1. wurtzite GaN, Cd–Cd defect pair (Cd_Ga–Cd_Ga), charge +1, spin 3/2, about C1 symmetry, nucleus: N with 3 Ga at 1.94 to 1.96 Å and 1 Cd at 2.23 Å, 3.6 Å from the atom with the most spin: DD-PBE0 on HSE06 geometries a_iso(¹⁴N) 4.56 MHz, ¹⁴N dipolar HFCC A_dip (A∥ = A_iso + 2A_dip) 6.82 MHz, ¹⁴N quadrupole coupling constant e²qQ/h 2.76 MHz, net spin within the atom's Voronoi cell 0.429 electrons
2. wurtzite AlN (P63mc), S on N's site next to Zr on Al's site, charge +1, spin 1/2, about Cs symmetry, nucleus: N with 4 Al at 1.96 to 1.98 Å and 1 Zr at 2.42 Å, 2.42 Å from the atom with the most spin: HSE06 a_iso(¹⁴N) -1.09 MHz, ¹⁴N dipolar HFCC A_dip (A∥ = A_iso + 2A_dip) 1.17 MHz, ¹⁴N quadrupole coupling constant e²qQ/h -0.39 MHz, nuclear quadrupole coupling asymmetry η 0.88, net spin within the atom's Voronoi cell 0.032 electrons, PAW-sphere p spin population of the atom 0.005 electrons
3. BN (F-43m), Ni on B's site, charge +1, spin 1, about Cs symmetry, nucleus: N with 4 B at 1.55 to 1.57 Å, 3.97 Å from the atom with the most spin, mean of 2 alike: HSE06 a_iso(¹⁴N) 2.20 MHz, ¹⁴N dipolar HFCC A_dip (A∥ = A_iso + 2A_dip) 0.69 MHz, ¹⁴N quadrupole coupling constant e²qQ/h -0.20 MHz, nuclear quadrupole coupling asymmetry η 0.57, net spin within the atom's Voronoi cell 0.019 electrons, local s-channel spin population (PAW-sphere projection) 0.002 electrons